MoBr₄(a) + Si(a) → MoBr₃(a) + SiBr(a) on tetragonal MoSi₂(112) (Si-terminated)
functional: r2SCAN+rVV10//rev-vdW-DF2
remark: the same calculation in rev-vdW-DF2 missed its lab check; a lower path, on which other bonds change too, may exist
activation barrier from the separately adsorbed reactants: 1.28 eV

reaction Mo((CH3)3CN)* + O* → Mo(CH3C(CH2)(CH3)N)* + OH* on Mo(110)
functional: RPBE//rev-vdW-DF2
remark: a bond is so stretched that an adsorbate may be little more than its pieces; a ligand is bound by another atom than usual; the barrier may be far too high, as the path may not begin at the reactant's lowest pose
activation barrier from the separately adsorbed reactants: 2.09 eV

the reaction CH2* + O* → CH* + OH* on Ru(10-11)
functional: optB88-vdW//rev-vdW-DF2
remark: the same calculation in rev-vdW-DF2 missed its lab check
activation barrier from the separately adsorbed reactants: 1.06 eV

amidinate-to-amidine conversion on Co(0001) (iPr-amd* + NH₃* → HiPr-amd* + NH₂*), HiPr-amd: N,N'-diisopropylacetamidine, iPr-amd: N,N'-diisopropylacetamidinate
functional: optB88-vdW//rev-vdW-DF2
remark: the same calculation in rev-vdW-DF2 missed its lab check
activation barrier from the separately adsorbed reactants: 1.08 eV

reaction Ir(MeCp)(cod)* + O* → Ir(cyclo[CCH2CH2CHCHCH2CH2CH])(MeCp)* + OH* on Ir(211), cod: 1,5-cyclooctadiene
functional: rev-vdW-DF2
remark: this method missed its lab check
activation barrier from the separately adsorbed reactants: 1.55 eV

reaction Ti(N(CH3)2)3(Cp)* + H* → Ti(N(CH3)2)3* + CpH* on Si-terminated C54-TiSi2(111)
functional: r2SCAN+rVV10//rev-vdW-DF2
remark: the same calculation in rev-vdW-DF2 missed its lab check; the saddle is only one stage's, and another may be higher; DFT didn't follow the whole path
activation barrier from the separately adsorbed reactants: 2.14 eV

Al(N(CH₃)₂)3* + TiF₄* → Al(N(CH₃)₂)3F* + TiF₃* on the Al-terminated γ-TiAl(110) surface
functional: optB88-vdW//rev-vdW-DF2
remark: the same calculation in rev-vdW-DF2 missed its lab check
activation barrier from the separately adsorbed reactants: 1.17 eV

reaction Rh(hfac)(CO)2* + O* → Rh(CF3C(O)CC(CF3)O)(CO)2* + OH* on Rh(111), hfac: hexafluoroacetylacetonate
functional: optB88-vdW//rev-vdW-DF2
remark: the same calculation in rev-vdW-DF2 missed its lab check
activation barrier from the separately adsorbed reactants: 1.89 eV

reaction TiNCl₂* + H* → TiNCl* + HCl* on the N/Ti-terminated TiN(100) surface
functional: rev-vdW-DF2
remark: this method missed its lab check; freeing the products takes more than this barrier; only an estimate, as no saddle converged; a reactant or product has no intact minimum
activation barrier from the separately adsorbed reactants: 2.39 eV

the reaction Ti(CH3CH(CH2)CH3)CpCl2* + H* → TiCpCl2* + CH3CH(CH3)CH3* on Al-terminated Al3Ti(110)
functional: rev-vdW-DF2
remark: this method missed its lab check
activation barrier from the separately adsorbed reactants: 0.73 eV

WOF₄* + BH₂* → WOF₃* + BH₂F* on W(110)
functional: RPBE//rev-vdW-DF2
activation barrier from the separately adsorbed reactants: 0.88 eV

reaction NH₃* + Cl* → NH₂* + HCl* on the Al/Rh-terminated RhAl(110) surface
functional: optB88-vdW//rev-vdW-DF2
remark: the same calculation in rev-vdW-DF2 missed its lab check; only an estimate, as no saddle converged
activation barrier from the separately adsorbed reactants: 1.47 eV

the reaction NH* + O* → OH* + N* on Si-terminated tetragonal WSi2(112)
functional: RPBE//rev-vdW-DF2
remark: the surface itself rearranges
activation barrier from the separately adsorbed reactants: 0.57 eV